compound, symmetry, system, theory, result
NaLiZnO2, P3m1, -, DFT-r2SCAN, calculated smallest direct gap 2.325 eV
Sr2CuF8, C2/m, on the lattice of Ca2CuF8, DFT-PBEsol, net magnetic moment μ 0.09 μB/atom